Sr<sub>2</sub>ZnGa<sub>4</sub>Ge<sub>3</sub> (No. 115), neutral Ga vacancy (site 3 of 3), 30 atoms per supercell
functional: DFT-HSE06
D(E) averaged from about 0.4 eV below to about 0.4 eV above E<sub>F</sub>: 0.241 states/eV per atom

Ni<sub>3</sub>PtAg<sub>5</sub> (No. 44)
functional: SevenNet-l3i5 (machine-learned potential)
enthalpy of formation: 0.2 eV/atom

Ta<sub>13</sub>W<sub>3</sub> (No. 38)
functional: DFT-PBEsol
D(E) averaged from about 0.4 eV below to about 0.4 eV above E<sub>F</sub>: 1.120 states/eV per atom

BaIrSbO<sub>6</sub> (No. 149), (11-20)-oriented surface, d<sub>slab</sub> = 5.3 Å
functional: DFT-PBEsol
IP: 5.4 eV

Nb<sub>4</sub>InC<sub>2</sub>Se (No. 187), (11-20)-oriented surface, d<sub>slab</sub> = 8.1 Å
functional: HSEsol
work function: 3.9 eV

MnFeIrAl (No. 160)
functional: PBEsol+DMFT
largest screened d-shell local moment in the paramagnetic phase: 3.045 μB
maximum instantaneous local moment of a d shell: 3.317 μB

ScZrRh<sub>6</sub> (No. 123), neutral Sc vacancy, supercell size: 32 atoms, reference: pure elements
functional: DFT-PBEsol
defect formation enthalpy ΔH<sub>f</sub>: 4.9 eV

BaH<sub>4</sub>O<sub>2</sub>Br<sub>2</sub> (No. 15), (001)-oriented surface, d<sub>slab</sub> = 3.8 Å
functional: DFT-r2SCAN
IP: 6.5 eV

AgF<sub>2</sub> (No. 140), (101)-oriented surface, d<sub>slab</sub> = 6.1 Å
functional: DFT-r2SCAN
work function: 7.1 eV

ScNiAlN (No. 129), (100)-oriented surface, d<sub>slab</sub> = 8.3 Å
functional: r2SCAN+rVV10
work function: 3.7 eV

ordered Hf<sub>3</sub>Te<sub>0.25</sub>S<sub>0.75</sub> (No. 1)
functional: DFT-r2SCAN
average volume per atom: 20 Å³/atom

Sc<sub>4</sub>Ru<sub>3</sub>Co (No. 139)
functional: DFT-r2SCAN
D(E) averaged from about 0.2 eV below to about 0.2 eV above E<sub>F</sub>: 0.690 states/eV per atom